Calculated properties

β-phase Si₃N₄ (0001) facet with areal densities [Cl] = 6.0 nm⁻² and [NH] = 6.0 nm⁻², reaction Cl* + Hf(NMe2)4 → NMe2* + HfCl(NMe2)3 (Hf(NMe2)4 = tetrakis(dimethylamido)hafnium), 1.50 nm² supercell, gas pressure 10 Pa; transition-state theory on r2SCAN+rVV10 (remark: this method missed its lab check on sticking probabilities); log10 of the net rate per site in s⁻¹, ignoring competing reactions (150 °C): -24.7; log10 of the net rate per site in s⁻¹, ignoring competing reactions (250 °C): -21.2; log10 of the net rate per site in s⁻¹, ignoring competing reactions (350 °C): -18.9; log10 of the net rate per site in s⁻¹, ignoring competing reactions (450 °C): -17.1
bare Pt(111), reaction C4H9S* + H2 → BuSH + H* at a full inhibitor layer of butanethiol (bound by BuSH → C4H9S* + ½ H2; 5.4 per nm²), 1.67 nm² cell, gas at 10 Pa; transition-state theory on r2SCAN+rVV10 (remark: this method missed its lab check on layers' densities and losses; a lower path may exist; the loss may only thin the layer; the reference surface relaxed to a lower form); log10 of the net rate per site in s⁻¹, ignoring competing reactions (150 °C): -5.2; log10 of the net rate per site in s⁻¹, ignoring competing reactions (250 °C): -3.6; log10 of the net rate per site in s⁻¹, ignoring competing reactions (350 °C): -2.4; log10 of the net rate per site in s⁻¹, ignoring competing reactions (450 °C): -1.6
a-HfO₂ (F coverage: 6.7 nm⁻²), reaction F* + MoO2Cl2 → MoO2FCl2* (bound by one of its O in the place of that F), 1.19 nm² supercell, gas pressure 10 Pa; transition-state theory on HSE06-D3(BJ)//r2SCAN+rVV10 (remark: r2SCAN+rVV10 missed its lab check on sticking probabilities; a lower path may exist; includes a rearrangement of the surface; one patch of a glass that a learned potential made; the product can fall back, so it assumes a further step that takes 1 s; the slab has a lower form; with estimated vibrations); log10 of the net rate per site in s⁻¹, ignoring competing reactions (150 °C): -8.9; log10 of the net rate per site in s⁻¹, ignoring competing reactions (250 °C): -7.1; log10 of the net rate per site in s⁻¹, ignoring competing reactions (350 °C): -6.4; log10 of the net rate per site in s⁻¹, ignoring competing reactions (450 °C): -7.2
methylated amorphous SiO2 (a model of SiOCH), with 2.8 Si-CH3 and 1.4 OH per nm², reaction Ru(tmm)(CO)3 → Ru(tmm)(CO)2* + CO (Ru(tmm)(CO)3 = tricarbonyl(trimethylenemethane)ruthenium) at a full inhibitor layer of bis(dimethylamino)dimethylsilane (bound by SiMe2(NMe2)2 + H* → SiC4H12N* + C2H7N; 0.7 per nm²), 1.45 nm² cell, gas at 10 Pa; transition-state theory on r2SCAN+rVV10 (remark: not checked against measurements; a spectator ligand has slipped on or left its metal; from a constrained structure, not a true saddle; one patch of a glass that a learned potential made; the constraint may raise the top; the slab may have a lower form; the true top may be higher; with estimated vibrations); log10 of the net rate per site in s⁻¹, ignoring competing reactions (150 °C): -23.6; log10 of the net rate per site in s⁻¹, ignoring competing reactions (250 °C): -19.2; log10 of the net rate per site in s⁻¹, ignoring competing reactions (350 °C): -16.2
clean TiN (100) facet, reaction EtI → I* + C2H5* (EtI = iodoethane), 1.16 nm² supercell, gas pressure 10 Pa; transition-state theory on rev-vdW-DF2//r2SCAN+rVV10 (remark: this method missed its lab check on sticking probabilities; no saddle was found; the product can fall back, so it assumes a further step that takes 1 s); log10 of the net rate per site in s⁻¹, ignoring competing reactions (150 °C): 4.3; log10 of the net rate per site in s⁻¹, ignoring competing reactions (250 °C): 3.8; log10 of the net rate per site in s⁻¹, ignoring competing reactions (350 °C): 1.3; log10 of the net rate per site in s⁻¹, ignoring competing reactions (450 °C): -0.6
clean (110) surface of tungsten, reaction [C6H5N]H* + Al(iBu)3 → [C6H5N]Al(iBu)2* + isobutane (Al(iBu)3 = triisobutylaluminium) at a full inhibitor layer of aniline (bound by aniline → C6H6N* + ½ H2; 2.7 per nm²), 1.48 nm² supercell, gas pressure 10 Pa; transition-state theory on optB88-vdW//r2SCAN+rVV10 (remark: not checked against measurements; with estimated vibrations); log10 of the net rate per site in s⁻¹, ignoring competing reactions (150 °C): -0.7; log10 of the net rate per site in s⁻¹, ignoring competing reactions (250 °C): 1.1; log10 of the net rate per site in s⁻¹, ignoring competing reactions (350 °C): 0.4
wurtzite ZnO(0001) surface hydroxylated with 5.6 OH/nm² at bridging sites, reaction [C4H9S]* + MoO2Cl2 → Cl* + [C4H9S]MoO2Cl at a full inhibitor layer of butanethiol (bound by BuSH + OH* → C4H9S* + H2O; 5.5 per nm²), less one molecule per cell,, 1.44 nm² supercell, gas pressure 10 Pa; transition-state theory on r2SCAN+rVV10 (remark: not checked against measurements; from a constrained structure, not a true saddle; in the adsorbed product the ligand only bridges to the surface; other bonds change too; the polar slab has an unscreened field; the separated products may be too high; the top may be a constrained point on the way into the layer; with estimated vibrations); log10 of the net rate per site in s⁻¹, ignoring competing reactions (250 °C): -5.2; log10 of the net rate per site in s⁻¹, ignoring competing reactions (400 °C): -4.3; log10 of the net rate per site in s⁻¹, ignoring competing reactions (550 °C): -3.8
clean (101̄0) surface of ruthenium, reaction MoO2Cl2 → MoO2Cl* + Cl* at a full inhibitor layer of (dimethylamino)trimethylsilane (bound by SiMe3(NMe2) → SiC5H14N* + ½ H2; 2.2 per nm²), 0.92 nm² supercell, gas pressure 10 Pa; transition-state theory on optB88-vdW//r2SCAN+rVV10 (remark: not checked against measurements; its electronic state is in doubt; r2SCAN+rVV10's magnetism here may be an artefact; the product can fall back, so it assumes a further step that takes 1 s; with estimated vibrations); log10 of the net rate per site in s⁻¹, ignoring competing reactions (250 °C): 0.8; log10 of the net rate per site in s⁻¹, ignoring competing reactions (400 °C): 0.6; log10 of the net rate per site in s⁻¹, ignoring competing reactions (550 °C): 0.5
amorphous Al₂O₃ with 7.2 OH per 100 Å² of surface, reaction O-H* + MoO2(acac)2 → O-MoO2(acac)* + Hacac (MoO2(acac)2 = bis(acetylacetonato)dioxomolybdenum) at a full inhibitor layer of aniline (bound by aniline + OH* → C6H6N* + H2O; 4.5 per nm²), 1.11 nm² supercell, gas pressure 10 Pa; transition-state theory on optB88-vdW//r2SCAN+rVV10 (remark: not checked against measurements; a surface atom is drawn up, over an unknown barrier; crowded by its periodic images; from a constrained structure, not a true saddle; one patch of a glass that a learned potential made; the final products' energy is unknown; the slab has a lower form; with estimated vibrations); log10 of the net rate per site in s⁻¹, ignoring competing reactions (150 °C): -56.2; log10 of the net rate per site in s⁻¹, ignoring competing reactions (250 °C): -46.4; log10 of the net rate per site in s⁻¹, ignoring competing reactions (350 °C): -39.6
bare Co(0001), reaction [C4H7O]* + Hf(NMe2)4 → NMe2* + [C4H7O]Hf(NMe2)3* (Hf(NMe2)4 = tetrakis(dimethylamido)hafnium) at a full inhibitor layer of butanal (bound by butanal → C4H7O* + ½ H2; 6.1 per nm²), less one molecule per cell,, 1.47 nm² cell, gas at 10 Pa; transition-state theory on optB88-vdW//r2SCAN+rVV10 (remark: not checked against measurements; from a constrained structure, not a true saddle; the final products' energy is unknown; the reference layer relaxed to a lower form; with estimated vibrations); log10 of the net rate per site in s⁻¹, ignoring competing reactions (150 °C): -42.0; log10 of the net rate per site in s⁻¹, ignoring competing reactions (250 °C): -35.0; log10 of the net rate per site in s⁻¹, ignoring competing reactions (350 °C): -30.3
O-MoOCl₃*-bearing amorphous WO₃ surface (4.1 OH per nm², representing native WOx) formed by O-H* + MoOCl₄ → O-MoOCl₃* + HCl, reaction MoOCl3* + H2 → MoHOCl2* + HCl, 1.46 nm² supercell, gas pressure 10 Pa; transition-state theory on ωB97M-V//r2SCAN+rVV10 (remark: not checked against measurements; one patch of a glass that a learned potential made; the precursor's own reaction is doubtful; the reference surface relaxed to a lower form); log10 of the net rate per site in s⁻¹, ignoring competing reactions (150 °C): -11.9; log10 of the net rate per site in s⁻¹, ignoring competing reactions (250 °C): -9.2; log10 of the net rate per site in s⁻¹, ignoring competing reactions (350 °C): -7.3; log10 of the net rate per site in s⁻¹, ignoring competing reactions (450 °C): -6.0
clean (110) surface of molybdenum, reaction Mo(CO)6 → Mo(CO)6* (between the inhibitors) at a full inhibitor layer of iodoethane (bound by EtI → C2H5* + I*; 2.6 per nm²), less one molecule per cell,, 1.54 nm² supercell, gas pressure 10 Pa; transition-state theory on r2SCAN+rVV10 (remark: not checked against measurements; from a constrained structure, not a true saddle; the inhibitors move aside, over an unknown barrier; the top is only an upper limit; the top may be a constrained point on the way into the layer; with estimated vibrations); log10 of the net rate per site in s⁻¹, ignoring competing reactions (150 °C): 4.2; log10 of the net rate per site in s⁻¹, ignoring competing reactions (250 °C): 4.2; log10 of the net rate per site in s⁻¹, ignoring competing reactions (350 °C): 4.1
amorphous Si₂N₂O functionalized with NH₂ at 1.7/nm², OH at 3.4/nm² and NH at 3.4/nm², reaction N-H* + MoCl5 → N-MoCl4* + HCl, 1.18 nm² supercell, gas pressure 10 Pa; transition-state theory on HSE06-D3(BJ)//r2SCAN+rVV10 (remark: r2SCAN+rVV10 missed its lab check on sticking probabilities; includes a surface proton's move; its edge-sharing tetrahedra may be unusually reactive; one patch of a glass that a learned potential made; the adsorbed by-product has given its proton to another atom; the slab has a lower form; with estimated vibrations); log10 of the net rate per site in s⁻¹, ignoring competing reactions (150 °C): 1.9; log10 of the net rate per site in s⁻¹, ignoring competing reactions (250 °C): 3.7; log10 of the net rate per site in s⁻¹, ignoring competing reactions (350 °C): 3.6; log10 of the net rate per site in s⁻¹, ignoring competing reactions (450 °C): 2.9
wurtzite CoO(0001) with 5.7 bridging OH per nm² (a model of native cobalt oxide), reaction [C6H5N]H* + MoO2Cl2 → [C6H5N]MoOCl2(OH)* at a full inhibitor layer of aniline (bound by aniline + OH* → C6H6N* + H2O; 3.6 per nm²), 1.40 nm² supercell, gas pressure 10 Pa; transition-state theory on rev-vdW-DF2//r2SCAN+rVV10 (remark: not checked against measurements; an unconfirmed saddle; its electronic state is in doubt; other bonds change too; the product can fall back, so it assumes a further step that takes 1 s; this method nearly closes the oxide's gap; with estimated vibrations); log10 of the net rate per site in s⁻¹, ignoring competing reactions (250 °C): -9.5; log10 of the net rate per site in s⁻¹, ignoring competing reactions (400 °C): -6.6; log10 of the net rate per site in s⁻¹, ignoring competing reactions (550 °C): -7.5
clean (111) surface of copper, reaction HfCp2Me2 → HfC11H13* + CH3* (HfCp2Me2 = bis(cyclopentadienyl)dimethylhafnium) at a full inhibitor layer of pyridine (bound by pyridine → C5H4N* + ½ H2; 4.7 per nm²), less one molecule per cell,, 1.48 nm² supercell, gas pressure 10 Pa; transition-state theory on r2SCAN+rVV10 (remark: not checked against measurements; a surface atom is drawn up, over an unknown barrier; from a constrained structure, not a true saddle; the final products' energy is unknown; with estimated vibrations); log10 of the net rate per site in s⁻¹, ignoring competing reactions (150 °C): -39.1; log10 of the net rate per site in s⁻¹, ignoring competing reactions (250 °C): -32.0; log10 of the net rate per site in s⁻¹, ignoring competing reactions (350 °C): -27.2
Si0.5Ge0.5(100)-(2×1), with one H on each dimer atom, reaction Si-H* + Ru(EtCp)2 → Si-Ru(EtCp)* + EtCpH (Ru(EtCp)2 = bis(ethylcyclopentadienyl)ruthenium), 1.22 nm² cell, gas at 10 Pa; transition-state theory on optB88-vdW//r2SCAN+rVV10 (remark: r2SCAN+rVV10 missed its lab check on sticking probabilities; a lower path may exist; one random arrangement of the alloy; with estimated vibrations); log10 of the net rate per site in s⁻¹, ignoring competing reactions (150 °C): -18.3; log10 of the net rate per site in s⁻¹, ignoring competing reactions (250 °C): -13.9; log10 of the net rate per site in s⁻¹, ignoring competing reactions (350 °C): -10.9; log10 of the net rate per site in s⁻¹, ignoring competing reactions (450 °C): -8.7
amorphous-like RuO₂ layer on Ru(0001) with 3.8 surface OH per nm² (modelling Ru's native oxide), reaction Mo(NMe2)4 → C8H23MoN4* + H* (by C-H scission; Mo(NMe2)4 = tetrakis(dimethylamido)molybdenum), 1.57 nm² supercell, gas pressure 10 Pa; transition-state theory on rev-vdW-DF2//r2SCAN+rVV10 (remark: this method missed its lab check on sticking probabilities; a structure isn't fully relaxed; includes a change of the surface's moments; includes a rearrangement of the surface; its electronic state is in doubt; one patch of a glass that a learned potential made; the product can fall back, so it assumes a further step that takes 1 s; with estimated vibrations); log10 of the net rate per site in s⁻¹, ignoring competing reactions (150 °C): -5.6; log10 of the net rate per site in s⁻¹, ignoring competing reactions (250 °C): -4.5; log10 of the net rate per site in s⁻¹, ignoring competing reactions (350 °C): -3.8; log10 of the net rate per site in s⁻¹, ignoring competing reactions (450 °C): -3.3
amorphous MoO3 with 4.1 OH per nm² (a model of molybdenum's native oxide), reaction O-H* + MoCl5 → O-MoCl4* + HCl at a full inhibitor layer of bis(dimethylamino)dimethylsilane (bound by SiMe2(NMe2)2 + H* → SiC4H12N* + C2H7N; 2.0 per nm²), 1.46 nm² cell, gas at 10 Pa; transition-state theory on r2SCAN+rVV10 (remark: not checked against measurements; a structure isn't fully relaxed; from a constrained structure, not a true saddle; its electronic state is in doubt; one patch of a glass that a learned potential made; with estimated vibrations); log10 of the net rate per site in s⁻¹, ignoring competing reactions (250 °C): 1.3; log10 of the net rate per site in s⁻¹, ignoring competing reactions (400 °C): 0.9; log10 of the net rate per site in s⁻¹, ignoring competing reactions (550 °C): 0.7